Computed values

* rock-salt SrTe (Fm-3m), -1% uniaxial strain along [001]: PW91 atomic volume 37.5 Å3/atom
* ordered Mg0.5Zn0.5O (R3m, No. 160), +0.75% uniaxial deformation along [11-20]: rigid-ion Morse (force field) atomic volume 11.9 Å3/atom